Simulation summary

| compound | case | functional | remark | result |
|---|---|---|---|---|
| gas-phase dissociative ionization e⁻ + SbH2(NEtMe) → SbH(NEtMe) + H⁺ + 2 e⁻ | - | B2GP-PLYP-D3(BJ)//ωB97X-D3(BJ) | not checked against measurements | thermodynamic threshold (T = 0 K) 16.12 eV |
| step MoO₂Cl₂* + B* → MoO₂Cl* + BCl* on Mo(110) with a preadsorbed B coverage of 23.2 nm⁻² | slab cell with a surface area of 1.12 nm² | r²SCAN+rVV10//rev-vdW-DF2 | the same calculation in rev-vdW-DF2 missed its lab check on clean surfaces' barriers; the barrier may be far too high, as the path may not begin at the reactant's lowest pose; it binds differently on the clean surface | ΔE_a,app (covered − clean), with gas-phase reference states 4.21 eV |
| P42/mnm phase of SnO₂ containing 1.7×10²¹ titanium atoms per cm³ in place of 6.25% of its tin atoms | non-SOC calculation, ordered array of neutral impurities, host at its undoped r2SCAN lattice constants | r²SCAN | the same calculation in HSE06 missed its lab check | calculated change in E_g with doping (host-like valence edge to host-like conduction edge) 0.171 eV |
| RuCp2 adsorbed on Si0.5Ge0.5(100)-(2×1), with one H on each dimer atom | coverage 0.82 per nm², intact | RPA@PBEsol//r²SCAN+rVV10 | not checked against measurements; one random arrangement of the alloy | energy of adsorption, negative when adsorption is favorable -0.46 eV |
| adsorbate-free Al (111) facet | Mo atom (in Cl2MoO; bonded to O and 2 Cl, and to 3 Al of the surface) of the adsorbed product of the step MoO2Cl2 → MoOCl2* + O*, surface concentration Γ = 0.91 nm⁻² | r²SCAN on r²SCAN+rVV10 geometries | the product may have lower forms | initial-state Bader charge of Mo (no core hole) 0.20 e; Bader charge on core-ionised Mo, counting the hole's positive charge -0.11 e; ground-state spin moment on the molybdenum atom 0.95 Bohr magnetons; site-resolved Mo spin moment after core-hole creation 0.00 Bohr magnetons; gain in QTAIM electron population of the adsorbate due to the core hole (exaggerates the charge transfer) 1.17 |
| single gas-phase pair of neutral C and Hf atoms | CM-frame energies, classical scattering off the repulsive wall of the lowest electronic state found | scalar-relativistic LDA | not checked against measurements | diffusion cross section at 100 eV 2.52 Å²; diffusion cross section at 300 eV 1.54 Å²; diffusion cross section at 1000 eV 0.771 Å²; diffusion cross section at 3000 eV 0.362 Å² |
| a-Al₃O₃N | reaction Al-N + H2O → Al-OH + H-N of one molecule with one Al-N bond, minimum encountered when sampling such bonds | PBE0-D3(BJ) on r²SCAN+rVV10 geometries | barely checked against measurements; a learned potential made the glass; probably about 0.2 eV too low, to judge by coupled cluster on molecules; the search is unsure in glasses with a metal; the molecule may have easier ways to react | relative TS energy ΔE_TS (w.r.t. the gas-phase reactant and guest-free glass) 0.36 eV |
| a-InZnO (In:Zn = 1:1) | O atom (bonded to 2 In and 2 Zn at 1.97 to 2.22 Å), melt-quench model no. 2, without defects | r²SCAN with semicore states | such values missed their lab check; a learned potential made the glass | ¹⁷O C_Q -1.58 MHz |
| the reaction SiH3OC(CF3)(CHC(CF3)(O))* → SiH2OC(CF3)(CHC(CF3)(O))* + H* on Ir(211) | - | RPBE//rev-vdW-DF2 | not checked against measurements; a pose with a barely broken bond is lower | reaction energy with each species adsorbed separately -1.55 eV |
| bare Ru(0001) | tetrakis(dimethylamido)hafnium adsorbed on a full inhibitor layer of butylphosphonic acid (bound by BuPO3H2 → PC4H10O3* + ½ H2; 5.7 per nm²), less one molecule per cell,, 1.57 nm² cell | transition-state theory on r²SCAN+rVV10 | not checked against measurements; the reference layer relaxed to a lower form; with estimated vibrations | log10[k_des,mol (s⁻¹)] at 150 °C 12.9 |
| O interstitial at the Σ5 (310)[001] symmetric tilt grain boundary in CsCl-type RhAl | minimum-energy interstitial configuration, one solute per 0.84 nm² | r²SCAN | not checked against measurements | segregation energy, E_seg, with the solute at an interstitial site in bulk RhAl as reference (negative for attraction) -3.00 eV |
| Cu2O(100) with 5.6 bridging OH per nm² (a model of copper's native oxide), carrying the product of RuCp2 → C10H9Ru* + H* (by C-H scission, and then H2O leaves to the gas, taking the surface's OH with it) | H2 adsorbed, in-plane cell area 1.43 nm² | optB88-vdW//r²SCAN+rVV10 | not checked against measurements; the precursor's own reaction is doubtful | non-dissociative adsorption energy (negative if bound) -0.11 eV |